formula  functional  remark  result
gas-phase proton-transfer reaction VCl$_4$ + N$_2$H$_4$ → V(NH$_2$NH)Cl$_3$ + HCl  CCSD(T)//ωB97X-D3(BJ)  the same calculation in ωB97M-V missed its lab check on activation energies; its basis overbinds saddles with such heavy atoms, so the barrier is probably too low  doublet TS enthalpy relative to isolated reactants (T = 298 K) -22.7 kJ mol⁻¹
gas-phase proton-transfer reaction Pt(CH$_3$O)$_2$F$_4$ + CH$_3$OH → Pt(CH$_3$O)$_3$F$_3$ + HF  ωB97M-V//ωB97X-D3(BJ)  this method missed its lab check on activation energies; strong spin-orbit coupling is left out  enthalpic barrier at 298 K from infinitely separated reactants along the triplet reaction path 49.0 kJ mol⁻¹
gas-phase abstraction Ni(EtCp)2 + CH3 → Ni(cyclo[C(CHCH3)CHCHCHCH])(EtCp) + CH4  PW6B95-D3(BJ)//ωB97X-D3(BJ)  the same calculation in ωB97M-V missed its lab check on activation energies; spin-contaminated; part of the path wasn't followed, so the barrier may be higher  doublet TS enthalpy relative to isolated reactants (T = 298 K) 16.3 kJ mol⁻¹
gas-phase proton-transfer reaction WO(CH$_3$O)$_2$F$_2$ + CH$_3$OH → WO(CH$_3$O)$_3$F + HF  PW6B95-D3(BJ)//ωB97X-D3(BJ)  the same calculation in ωB97M-V missed its lab check on activation energies; the saddle lies below the separated products  Δ‡H at 298 K (singlet PES, referenced to separated reactants) -8.0 kJ mol⁻¹